Simulation summary

Compound & System & Theory & Remark & Result \\
\hline
bare TiN(100) & reaction [C4H9S]* + Ru(cymene)(chd) → [C4H9S]Ru(cymene)* + chd (Ru(cymene)(chd) = (1,3-cyclohexadiene)(p-cymene)ruthenium) at a full inhibitor layer of butanethiol (bound by BuSH → C4H9S* + ½ H2; 5.6 per nm²), 1.78 nm² cell, gas at 10 Pa & transition-state theory on r²SCAN+rVV10 & not checked against measurements; from a constrained structure, not a true saddle; its electronic state is in doubt; the final products' energy is unknown; the reference layer relaxed to a lower form; with estimated vibrations & log10(r$_{net}$ / s⁻¹) per site at 150 °C, competing reactions neglected -74.1; log10(r$_{net}$ / s⁻¹) per site at 250 °C, competing reactions neglected -60.4; log10(r$_{net}$ / s⁻¹) per site at 350 °C, competing reactions neglected -51.1 \\
bare Ru(0001) & bis(cyclopentadienyl)nickel adsorbed on a full inhibitor layer of aniline (bound by aniline → C6H6N* + ½ H2; 1.9 per nm²), 1.57 nm² cell & r²SCAN+rVV10 & - & closest H···Ru contact, H of the molecule to Ru of the surface 2.75 Å; height of the precursor Ni atom above the topmost heavy atom of the undisturbed layer 2.7 Å; q$_{Bader}$ of the adsorbed molecule -0.04 e \\
amorphous HfO$_{2}$ with 6.7 OH/nm² & reaction [C6H5FN]* + HfCl4 → Cl* + [C6H5FN]HfCl3 at a full inhibitor layer of FC6H4NH2 (bound by FC6H4NH2 + OH* → C6H5NF* + H2O; 3.3 per nm²), 1.19 nm² cell & rev-vdW-DF2//r²SCAN+rVV10 & not checked against measurements; from a constrained structure, not a true saddle; one patch of a glass that a learned potential made; the constraint may raise the top & E$_{TS}$ relative to the separated reactants 0.03 eV; activation energy E$_{a}$ referenced to the adsorbed state 0.61 eV \\
amorphous SiO$_{2}$ with 4.1 OH/nm² & reaction O-H* + HfCl4 → O-HfCl3* + HCl at a full inhibitor layer of octylphosphonic acid (bound by OctPO3H2 + OH* → PC8H18O3* + H2O; 4.1 per nm²), less one molecule per cell,, 1.45 nm² cell & optB88-vdW//r²SCAN+rVV10 & not checked against measurements; one patch of a glass that a learned potential made; the reference layer relaxed to a lower form; the slab has a lower form; the top may be a constrained point on the way into the layer & E$_{TS}$ relative to the separated reactants -0.31 eV; ΔE$_{TS}$, inhibited minus uninhibited surface, each at its best site 0.38 eV \\
clean W(110) surface & reaction Al(iBu)3 → C12H26Al* + H* (by C-H scission; Al(iBu)3 = triisobutylaluminium) at a full inhibitor layer of aniline (bound by aniline → C6H6N* + ½ H2; 2.7 per nm²), 1.48 nm² cell, gas at 10 Pa & transition-state theory on r²SCAN+rVV10 & not checked against measurements; assumes that the H is carried off; with estimated vibrations & log10(r$_{net}$ / s⁻¹) per site at 150 °C, competing reactions neglected -7.9; log10(r$_{net}$ / s⁻¹) per site at 250 °C, competing reactions neglected -5.5; log10(r$_{net}$ / s⁻¹) per site at 350 °C, competing reactions neglected -5.1 \\
clean Cu(111) surface & reaction Ru(acac)2(CO)2 → Ru(acac)(CO)2* + acac* (Ru(acac)2(CO)2 = bis(acetylacetonato)dicarbonylruthenium) at a full inhibitor layer of aniline (bound by aniline → C6H6N* + ½ H2; 5.4 per nm²), less one molecule per cell,, 1.48 nm² cell & rev-vdW-DF2//r²SCAN+rVV10 & not checked against measurements; a higher saddle may lie on the way; a surface atom is drawn up, over an unknown barrier; an unconfirmed saddle; the inhibitors move aside, over an unknown barrier & E$_{TS}$ relative to the separated reactants 2.05 eV; activation energy E$_{a}$ referenced to the adsorbed state 2.55 eV; ΔE$_{TS}$, inhibited minus uninhibited surface, each at its best site 2.94 eV \\